magnesium thioaluminate/molybdenum ditelluride heterobilayer | r²SCAN+rVV10 with HSE06 band edges | conduction band offset E$_{c}$(MgAl$_{2}$S$_{4}$) − E$_{c}$(MoTe$_{2}$) 0.716 eV
PtO2 on HfS3 | r²SCAN+rVV10 with HSE06 band edges | conduction band offset E$_{c}$(PtO$_{2}$) − E$_{c}$(HfS$_{3}$) -0.086 eV